Simulation summary

Compound	Symmetry	Case	Method	Remark	Calculated smallest direct gap [eV]	lab value
ordered Hf0.25Zr0.5Ti0.25O2	C222, orthorhombic	+1.5% isotropic strain within the (010) plane	evGW@r2SCAN	-	5.679	-
wurtzite indium nitride	P6_3mc, hexagonal	-	r2SCAN+D3(BJ)	doubtful: the gap is so narrow that the bands may be crossed or inverted	0.091	band gap 0.7 eV (wurtzite, 298 K, approximate)
MgSn3O4	I4mm, tetragonal	+1.2% [110]/[001] shear strain	r2SCAN+rVV10	-	1.864	-
BaCa3Ge4O12	Pm	-1.2% biaxial strain in the (100) plane	LC-ωPBE	-	8.762	-